Computed values

r2SCAN on r2SCAN+rVV10 geometries run on freestanding ZrO2 membrane with (011) faces and 7 cation layers, derived from the antipolar orthorhombic Pbca polymorph, indexed with a = 10.1 Å, b = 5.3 Å, c = 5.1 Å, no adsorbates (remark: not checked against measurements) finished: specific surface energy (mean of both faces) = 1.70 J/m^2, ΔE vs. bulk monoclinic (P21/c) = 598.6 meV per cation, energy of the parent bulk crystal relative to the bulk monoclinic (P21/c) phase = 39.8 meV per cation, vacuum-level difference ΔE_vac between the two sides (absolute value) = 0.00 eV
PBEsol on r2SCAN+rVV10 geometries run on freestanding (101)-oriented tetragonal HfO2 (P42/nmc) thin film with a thickness of 5 cation layers, orientation referred to a 3.6 Å × 3.6 Å × 5.2 Å cell, in-plane strain εxx = εyy = +1.5%, uncovered faces (remark: not checked against measurements; it may have no barrier to the lower form; only metastable) finished: specific surface energy (mean of both faces, relative to the equally strained crystal) = 1.29 J/m^2, formation energy from unstrained monoclinic (P21/c) bulk = 515.8 meV per cation, vacuum-level difference ΔE_vac between the two sides (absolute value) = 0.02 eV